- Mo₁₃N₂₄ (space group P6̄m2): r²SCAN+rVV10 theoretical density 7.51 g/cc, signed distance to the hull of all other phases (positive above) 34 meV atom⁻¹, cohesive energy 5.69 eV/atom, DOS(E_F) 0.08 per eV per atom
- Ba₂La₃As₂S₃ (space group I4/mmm): r²SCAN theoretical density 5.18 g/cc, signed distance to the hull of all other phases (positive above) 50 meV atom⁻¹, cohesive energy 5.21 eV/atom, DOS(E_F) 0.22 per eV per atom